Computed values

Within DFT-PBE, the (100) surface of WGeSi in C2/m (4.1 Å film) is found to have a density of states within about 0.2 eV of the Fermi energy of 0.496 states/eV per atom.
The (111) surface of Co3Mn in Pm-3m (3.9 Å film) was studied in RPBE (remark: doubtful), where its density of states within about 0.2 eV of the Fermi energy equals 2.192 states/eV per atom.
A (001) film of CuAuSn (about 13 Å thick, with Si for the outermost Sn) was studied in DFT-PBE (remark: doubtful), where its density of states within about 0.2 eV of the Fermi energy equals 0.317 states/eV per atom.
Within PW91, orthorhombic ZrPtGe2 in Pmn2_1 is found to have a density of states within about 0.2 eV of the Fermi energy of 0.404 states/eV per atom.
hexagonal TaW2C3 in P-6m2 was studied in DFT-PBE, where its density of states within about 0.2 eV of the Fermi energy equals 0.345 states/eV per atom.
The (001) surface of rock-salt TiN in Fm-3m (10.6 Å film) was studied in PW91, where its density of states within about 0.2 eV of the Fermi energy equals 0.435 states/eV per atom.
The (100) surface of CoNiGeSi in P21 (9.2 Å film) was studied in DFT-PBEsol, where its density of states within about 0.2 eV of the Fermi energy equals 0.625 states/eV per atom.
Within DFT-PBEsol, the (311) surface of V in Im-3m (5.9 Å film) is found to have a density of states within about 0.2 eV of the Fermi energy of 1.669 states/eV per atom.
The (111) facet of fcc gold (film thickness 9.4 Å) was studied in WC+SOC, where its density of states within about 0.2 eV of the Fermi energy equals 0.323 states/eV per atom.
Within PBE+D3(BJ), monoclinic AsNbS4 in Cm is found to have a density of states within about 0.2 eV of the Fermi energy of 0.159 states/eV per atom.
Within DFT-PBEsol, HfZrN2 in Pmmn is found to have a density of states within about 0.2 eV of the Fermi energy of 0.264 states/eV per atom.
A free-standing 2D crystal of monoclinic VSnSe4 in P2/m (2 monolayers) was studied in DFT (LDA), where its density of states within about 0.2 eV of the Fermi energy equals 0.493 states/eV per atom, its spin polarization near E_F equals 34.27 % and its maximum spin magnetic moment on a single atom equals 0.818 μB.